When Y$_{2}$Rh$_{2}$Sn (C2/c, #15) is calculated with DFT (r2SCAN), the mean Bader basin volume V$_{Bader}$ of Y is 16.0 Å^3, the mean Bader basin volume V$_{Bader}$ of Rh is 24.6 Å^3 and the mean Bader basin volume V$_{Bader}$ of Sn is 25.4 Å^3. We ran DFT (r2SCAN) on LaCo$_{2}$Al (R$\bar{3}$m, #166) and found that its largest spin magnetic moment in an atom-centered sphere is 1.68 μB. When GdAmV$_{2}$O$_{8}$ (I$\bar{4}$m2, #119) is calculated with DFT (r2SCAN), the net spin moment is 0.00 μB per atom. When Cs2CdFe(CN)6 (Fm-3m) is calculated with DFT (r2SCAN), the hull distance is 12 meV atom⁻¹, the atomization energy per atom is 5.29 eV/atom and the ρ$_{calc}$ is 3.19 g/cm^3. We ran DFT (r2SCAN) on Mg$_{2}$WIr$_{5}$B$_{2}$ (P4/mbm, #127) and found that its real part of the relative permittivity at 633 nm is 7.0 and its ε$_{2}$ at 633 nm is 19. When Ra3SrTe4 (Cmmm) is calculated with r²SCAN+rVV10, the avg. Bader charge (Ra) is 1.44 e, the avg. Bader charge (Sr) is 1.52 e and the avg. Bader charge (Te) is -1.46 e. When La$_{2}$YS$_{3}$ (I4/mmm, #139) is calculated with DFT (r2SCAN), the 5d orbital population per La atom (occupied states) is 2.2, the 4f orbital population per La atom (occupied states) is 0.2, the barycentre of the filled part of the La 4f band referenced to the Fermi energy is -2.46 eV, the 4d orbital population per Y atom (occupied states) is 2.0, the 3p orbital population per S atom (occupied states) is 4.5 and the barycentre of the filled part of the S 3p band referenced to the Fermi energy is -4.93 eV. We ran r²SCAN+U on Tl2Cd3PuF12 (R-3m) and found that its net spin moment is 0.22 μB per atom.